DFT results

ordered Hf₀.₅Ti₀.₅GeSi(1 1 0) slab (F222, No. 22), 6.5 Å thick layer
functional: GGA-PBE
N(E) within ~0.2 eV of E_F: 0.484 states/eV per atom

Zr₂Ag (I4/mmm, No. 139)
functional: r²SCAN
N(E) within ~0.2 eV of E_F: 0.536 states/eV per atom
mean carrier speed at the Fermi energy: 4.487 10⁵ m/s

CoAgSn₂(1 0 0) slab (Pmn2₁, No. 31), 5.8 Å thick layer
functional: r²SCAN
N(E) within ~0.2 eV of E_F: 0.762 states/eV per atom

CoI2 (P-3m1)
functional: LDA
N(E) within ~0.2 eV of E_F: 1.341 states/eV per atom
mean carrier speed at the Fermi energy: 1.698 10⁵ m/s
DOS spin polarization near E_F: 41.68 %
highest spin magnetic moment among all atomic sites: 1.059 μ_B

C54 TiSi2 (Fddd)
functional: GGA-PBEsol
N(E) within ~0.2 eV of E_F: 0.363 states/eV per atom

LaCu₂(10-11) slab (P6/mmm, No. 191), 13.2 Å thick layer
functional: GGA-PBEsol
N(E) within ~0.2 eV of E_F: 0.756 states/eV per atom

B20 NiSi (P213), (001) surface, 9.0 Å film
functional: LDA
N(E) within ~0.2 eV of E_F: 0.306 states/eV per atom

L12 TiPd₃(1 1 1) slab, 4.5 Å thick layer
functional: GGA-PBE
N(E) within ~0.2 eV of E_F: 0.916 states/eV per atom

cubic nickel diarsenide(0 0 1) slab, 5.8 Å thick layer
functional: r²SCAN
remark: doubtful
N(E) within ~0.2 eV of E_F: 0.160 states/eV per atom

MgSn, (100) film, about 11 Å thick (on the ordered crystal's own axes), with Cd for the outermost Mg
functional: PBEsol+D3(BJ)
remark: doubtful
N(E) within ~0.2 eV of E_F: 0.370 states/eV per atom

Zr₃Al(1 1 1) slab (Pm-3m, No. 221), 10.1 Å thick layer
functional: LDA
N(E) within ~0.2 eV of E_F: 1.518 states/eV per atom

NiTeSe(11-20) slab (P3m1, No. 156), 5.6 Å thick layer
functional: revPBE
N(E) within ~0.2 eV of E_F: 0.785 states/eV per atom

MoB₂ (molybdenum diboride) (P6₃/mmc, No. 194)
functional: GGA-PBEsol
N(E) within ~0.2 eV of E_F: 0.207 states/eV per atom
Voigt–Reuss–Hill shear modulus: 226.4 GPa
isotropic Young's modulus in the Voigt–Reuss–Hill (VRH) scheme: 542.3 GPa
stiffness matrix element C11: 521.5 GPa
stiffness matrix element C12: 203.0 GPa
stiffness matrix element C13: 96.39 GPa
observed: MoB2 (phase not stated): Young's modulus = 569 GPa

ZrSi2 (Fddd)
functional: GGA-PBE
N(E) within ~0.2 eV of E_F: 0.331 states/eV per atom

CuPbO₂ (P4mm, No. 99), 2D form, N = 4 layers
functional: rev-vdW-DF2
N(E) within ~0.2 eV of E_F: 0.280 states/eV per atom

rock-salt thorium nitride
functional: LDA
N(E) within ~0.2 eV of E_F: 0.462 states/eV per atom
mean carrier speed at the Fermi energy: 7.423 10⁵ m/s